Calculated properties

Crystal & Method & ΔS_rxn at 298 K and 1 bar [J/(mol K)] & Zero-point energy correction to the reaction enthalpy [kJ mol⁻¹] \\
\hline
silyl-transfer reaction In(CH₃)₃ + SiHCl₃ → In(SiCl₃)(CH₃)₂ + CH₄ in the gas phase & ωB97X-D3(BJ) & -30.2 & 4.7 \\